First-principles data

Formula & System & Method & Remark & Result \\
\hline
MoOCl$_4$ on clean Si(100)-p(2×2) with buckled dimers & associative (non-dissociative) adsorption at 0.85 nm⁻² & r²SCAN+rVV10 & partly dissociated, with a bond stretched by over 18%; at best metastable, as a reacted form is lower in r2SCAN+rVV10 & shortest bond from adsorbate Cl to surface Si 2.19 Å; shortest bond from adsorbate O to surface Si 1.64 Å; largest Δd(Mo-Cl) on adsorption 0.377 Å; largest Δd(Mo-O) on adsorption 0.306 Å \\
fluorinated rutile GeO2(110), with 5.6 terminal F and 5.6 bridging F per nm² & band of the Ge-F stretch of F bonded to Ge (6 modes per cell), supercell cross-section 1.1 nm² & DFT-PBEsol & such values missed their lab check in r2SCAN+rVV10 & intensity-weighted average harmonic wavenumber 719 1/cm \\